Simulation summary

Calculations on Si–N bond cleavage by aqueous HF₂⁻ in the silicon nitride cluster model Si(NH₂)₃-NH₂ (4 further explicit waters, etchant at 1 mol/L, an alternative to the lowest path found, associative path) with r²SCAN-D4/SMD//B3LYP-D4 (remark: this method missed its lab check; ωB97M-V's Si-N barriers are far below those from measured etch rates) yield a Gibbs free energy of activation ΔG‡ at 25 °C for the greatest climb from the reactants or any previously reached minimum of 26.2 kJ/mol.
Calculations on the band of the bend of OH bonded to two Hf (the 2nd highest in wavenumber of 3 such; 4 modes per cell) on hydroxylated monoclinic HfO2(001), with 7.6 bridging OH per nm² (1.1 nm² cell) with HSE06-D3(BJ) (remark: such values missed their lab check in r2SCAN+rVV10) yield an intensity-weighted average harmonic wavenumber of 722 1/cm.